DFT results

With r²SCAN molecular dynamics, we obtain for one impact of a neutral 25 eV Kr atom on p(2×2) asymmetric-dimer model of clean Si(100) (at normal incidence, aiming point 0.1 Å from the highest Si atom, line of incidence 0.10 Å from surface Si and 1.82 Å from Si at a depth of 1.4 Å, substrate at 0 K, depths relative to the highest substrate atom, positive into the substrate) (remark: one trajectory, not a mean) a distance from the projectile to its nearest atom (at 69.8 fs) of 2.92 Å, a distance from the projectile to its nearest atom (at 121.3 fs) of 2.50 Å, a distance from the projectile to its nearest atom (at 205.3 fs) of 2.86 Å, a distance from the projectile to its nearest atom (at 304.3 fs) of 3.66 Å and a distance from the projectile to its nearest atom (at 358.3 fs) of 4.29 Å.